DFT results

optB88-vdW gives a (110)-oriented surface of Pt5Cu (C2/m, monoclinic) (10.7 Å thick film) a density of states N(E) averaged over approximately EF ± 0.2 eV of 1.317 states/eV per atom.

HSE06 gives a neutral O vacancy in IrCoPbO6 (P312) (27-atom cell) (remark: doubtful: the cells may be in different spin or electronic states, so their differences needn't come from the stated change) a total spin moment per cell of 6.127 Bohr magnetons.

PBEsol gives a (11-20)-oriented surface of MnFePdNi (P3m1, trigonal) (6.4 Å thick film) (remark: doubtful) an E_vac − EF of 4.37 eV.

HSE06 predicts that a (10-10)-oriented surface of WCoGe (P-62m, hexagonal) (20.7 Å thick film) has an E_vac − EF of 4.39 eV.

r2SCAN gives a neutral Pd vacancy (site 5 of 5) in MgMnPd14 (P4/mmm) (32-atom cell, from the pure elements) an E_f of 1.41 eV.

vdW-DF-C09 gives a (11-20)-oriented surface of CoPdNi2 (P-6m2, hexagonal) (6.4 Å thick film) a density of states N(E) averaged over approximately EF ± 0.2 eV of 1.341 states/eV per atom, an electron spin polarization in an energy window around EF of -70.74 % and a largest on-site spin moment of 1.962 Bohr magnetons.

LDA predicts that BaAu2BiSb (P4/nmm, tetragonal) has a formation energy per atom of -0.57 eV per atom.

HSE06 predicts that a (101)-oriented surface of Ni5Cu (P4/mmm, tetragonal) (7.2 Å thick film) has a magnetization M of 0.72 μ_B/atom.